Computed values

When Ta4Ni4GeSi3 (Pm) is calculated with DFT (r2SCAN), the atomic volume is 13.4 Å^3/atom.